Calculated properties

trigonal rubidium cadmium indium chloride RbCdInCl6 (space group P312, no. 149) was studied in r2SCAN meta-GGA, where its cell parameter a equals 6.712 Å, its lattice parameter c equals 7.309 Å, its ρ_calc equals 3.060 g/cm3, its mean nearest-neighbor separation equals 2.633 Å and its shortest interatomic contact equals 2.537 Å.

Within PET-MAD-S 1.6 (machine-learned potential), trigonal intermetallic Ca6CuPtAu (space group P312, no. 149) is found to have a formation energy from the elements of -0.40 eV/atom.

The (11-20) surface of PtPd (space group P-6m2) (9.5 Å film) was studied in DFT (PBEsol), where its work function equals 5.17 eV.

Within SevenNet-l3i5 (machine-learned potential), the neutral point defect V_Ge (site 4 of 7) in monoclinic Ge7SSe2Te4 (space group Cm, no. 8) (42-atom cell, from the pure elements) is found to have a formation energy of 0.10 eV.